At the optB86b-vdW level, an ultrathin sheet of berndtite (tin(IV) sulfide) (P3̄m1) (3-layer) shows an effective mass of electrons of 0.39 m₀.
According to PBE+D3(BJ), an ultrathin sheet of WSTe (P3̄m1) (3-layer) has an effective mass of electrons of 0.69 m₀.
According to GFN1-xTB (tight binding), ordered Al₀.₅Ga₀.₅B₅N₅As (P1) has an effective mass of electrons of 0.87 m₀.
According to PBEsol, ordered Hf₀.₇₅Zr₀.₂₅S₂ (P1) has an effective mass of electrons of 0.62 m₀.
At the rVV10 level, an ultrathin sheet of 2H-tungsten telluride (4-layer) shows an effective mass of electrons of 0.47 m₀.
At the rev-vdW-DF2 level, cesium palladium platinum selenide (Cs₂PdPt₂Se₄) (Fmmm) shows an effective mass of electrons of 0.82 m₀.
At the vdW-DF-C09 level, ordered Hf₀.₆Zr₀.₄S₂ (C2/m) (remark: doubtful) shows an effective mass of electrons of 0.57 m₀.
At the LAK level, GaBP2 (R3m) shows an effective mass of electrons of 0.33 m₀.
At the PBE+D3(BJ) level, InGa5Se4S2 (Cm) shows an effective mass of electrons of 0.13 m₀.
As measured, SnSe2 (trigonal, P-3m1) has an electron mass of 2.9 m_e (density-of-states). According to PBEsol, tin(IV) selenide (Fdd2) has an effective mass of electrons of 0.16 m₀.
According to PBEsol, ordered YAl₁.₅In₁.₅N₄ (R3̄m) has an effective mass of electrons of 0.43 m₀.
At the LDA level, Cu₂AgTaS₂Te₂ (P2) shows an effective mass of electrons of 1.05 m₀.